Calculated properties

GeSi2Se6 in C2/c, no. 15 was studied in r2SCAN+rVV10 shifted to the HSE06 gap, where its refractive index at 589 nm (at 15° from c) equals 2.76, its refractive index at 589 nm (along b) equals 2.88 and its refractive index at 589 nm (at 12° from a) equals 3.00.
GaSb4F13 in I-4 was studied in r2SCAN meta-GGA, where its electrons per atom (filled shells, Ga 4s) equals 1.9, its band centre from the valence band top (filled shells, Ga 4s) equals -0.87 eV, its electrons per atom (filled shells, Ga 4p) equals 0.4, its band centre from the valence band top (filled shells, Ga 4p) equals -3.55 eV, its electrons per atom (filled shells, Sb 5s) equals 1.7 and its band centre from the valence band top (filled shells, Sb 5s) equals -4.97 eV.